Calculated properties

With r2SCAN+rVV10, we obtain for Sc2O3 (C2/m) a ΔHf of -3.85 eV per atom. As measured, Sc2O3 (cubic, Ia-3) has a formation enthalpy of -3.955 eV/atom (298 K). Calculations on NaLiMn2O4 (P2) with GGA-PBEsol yield a ΔHf of -1.82 eV per atom. With r²SCAN, we obtain for Mg5Zn3S4Se4 (Cm) a ΔHf of -1.29 eV per atom. Calculations on Ge2BiSbTe5 (R3m) with vdW-DF-cx yield a ΔHf of -0.14 eV per atom. Calculations on HfPtTe4 (P2/m) with r2SCAN+D3(BJ) yield a ΔHf of -0.58 eV per atom. Calculations on Hf5CN4 (I4/m) with r²SCAN yield a ΔHf of -1.87 eV per atom. With PBE+U, we obtain for RbGaMnO4 (Imm2) a ΔHf of -1.89 eV per atom. Calculations on In2SeS (P-6m2) with PBEsol+D3(BJ) (remark: doubtful: it includes the strain energy of another functional's geometry) yield a ΔHf of -0.50 eV per atom. With GGA-PBE, we obtain for Ga3AsSb2 (Cc) (P1 order) (remark: doubtful: it includes the strain energy of another functional's geometry) a ΔHf of -0.20 eV per atom. Calculations on MoSi (P213) with WC (remark: doubtful: it includes the strain energy of another functional's geometry) yield a ΔHf of -0.39 eV per atom. With GGA-PBE, we obtain for Li2InN (Cmcm) a ΔHf of -0.16 eV per atom. With PBE+U, we obtain for BaEu2MoO6 (Fm-3m) a ΔHf of -2.58 eV per atom. Calculations on K5Sr2P3 (Fmmm) with MACE-MPA-0 (machine-learned potential) yield a ΔHf of -0.49 eV per atom. With PBEsol+D3, we obtain for ZnHgSeTe (Pmm2) a ΔHf of -0.22 eV per atom. Calculations on BaPbZr2O6 (Cmmm) with GGA-PBE yield a ΔHf of -2.88 eV per atom. Calculations on WMo2N3 (C2/m) with GGA-PBEsol yield a ΔHf of -0.53 eV per atom. With rSCAN, we obtain for Ca2RhO4 (Cmce) (remark: doubtful: it includes the strain energy of another functional's geometry) a ΔHf of -2.28 eV per atom. Calculations on Pt8GeSi7 (Pm) with SevenNet-l3i5 (machine-learned potential) yield a ΔHf of -0.66 eV per atom. Calculations on PtPd4CoSi3 (Pm) with RPBE yield a ΔHf of -0.50 eV per atom. Calculations on ZrMoSi4 (P2) with optB88-vdW (remark: doubtful: it includes the strain energy of another functional's geometry) yield a ΔHf of -0.31 eV per atom. Calculations on Dy5V3C (Cmcm) with GGA-PBE yield a ΔHf of 0.31 eV per atom. With DFT-LDA, we obtain for BaFe2P2I2 (Immm) (ferromagnetic) (remark: doubtful: it includes the strain energy of another functional's geometry) a ΔHf of -0.54 eV per atom. Calculations on BaCaYTaO6 (F-43m) with GGA-PBEsol (remark: doubtful: it includes the strain energy of another functional's geometry) yield a ΔHf of -3.13 eV per atom. With RPBE, we obtain for KLaTi2O6 (Amm2) (remark: doubtful: it includes the strain energy of another functional's geometry) a ΔHf of -2.85 eV per atom.